Computed values

compound & symmetry & theory & remark & hole effective mass (harmonic mean over directions) [m_e] \\
\hline
trigonal PtTl2F6 & P-3m1 & LDA & doubtful & 1.711 \\